- C<sub>6</sub>Mo<sub>3</sub>Ta<sub>2</sub>Zr in P2/m, No. 10: PBEsol minimum first-shell distance around C 2.157 angstrom, maximum first-shell C–neighbour separation r<sub>max</sub> 2.278 angstrom
- Cd2ZnSe2Te in Immm: PBE calculated bandgap 0.00 eV